| Compound | Case | Functional | Remark | Result |
|---|---|---|---|---|
| low-cristobalite SiO₂(101) (single-silanol coverage: 4.9 nm⁻²) | band of the O-H stretch of OH bonded to Hf (the 2nd highest in wavenumber of 3 such; one mode per cell) at the reacting site before the step Hf-O-H* + SiCl4 → Hf-O-SiCl3* + HCl (earlier: HfCl4 binds at O-H and loses Cl as HCl, then H2O replaces the grafted group's Cl with OH, releasing HCl (three times)), 1.6 nm² supercell | r²SCAN+rVV10 | - | average bond length for the stretching mode 0.959 Å; bond-parallel Cartesian force constant k∥ between the two bonded atoms 51.2 eV/Å² |
| clean Si(001)-2×1 | band of the Si-H stretch of SiH bonded to three Si (one mode per cell) at the reacting site after the step Ge2H6(g) → Ge2H5* + H* (at neighbouring atoms of two dimers in one row (bare Si and bare Si)), 2.4 nm² cell | DFT-PBEsol | the product may have lower forms | average bond length for the stretching mode 1.510 Å |
| amorphous Si3N4 with 4.3 NH2 and 4.3 NH per nm² | band of the symmetric N-H stretch of hydrogen-bonded NH2 bonded to Si (mixed with the antisymmetric N-H stretch of weakly hydrogen-bonded NH2 bonded to Si; one mode per cell), 1.2 nm² cell | rev-vdW-DF2 | one small patch, and a learned potential made the glass | average bond length for the stretching mode 1.018 Å |